Computed values

Crystal; Symmetry; Case; Functional; Result
Hf2TiN3; No. 164; -; r2SCAN; bulk modulus 275 GPa
TaVC; No. 156; -; r²SCAN+DMFT at 600 K with a fixed double counting; magnetic ions' share of the states at the poorer edge of the gap by DMFT, taken as 0 if there is no gap or a wide band sets it 0.00 %
Hf5TaOs4; No. 123; -; r2SCAN; bulk modulus 207 GPa
Mg2Ni2H5; No. 123; (102) facet, no spin; PBEsol; work function 4.04 eV
tantalum monosulfide; No. 166; -; r²SCAN+rVV10; calculated band gap 0.00 eV
AlSiSe; No. 166; (0001) facet; r2SCAN; surface energy 0.03 J/m2
ZrPt2Cu; No. 123; -; r2SCAN; "density 14.37 g/cm³; energy above competing phases 160 meV/atom; cohesive energy 5.97 eV/atom; states at Fermi level 0.64 per eV per atom"
Ba2ZnO3; No. 15; -; r2SCAN; formation energy -2.46 eV/atom
LiSiB; F-43m; -; the relaxation of a second structure type (r²SCAN); calculated functional's gap in the ZrBeSi-type form 0.00 eV
Ca2SeBr2; No. 164; -; AFQMC on cohesion (with the RPA's size correction); "cohesive energy by AFQMC 4.142 eV per atom; share of the cohesive energy that comes from correlation 25 %"
Ag2HgSiSe2S2; C2; -; r2SCAN; volume 23.9 Å³/atom
Sc2TeSe; R3m; (01-12) surface; r2SCAN; surface energy 0.72 J/m2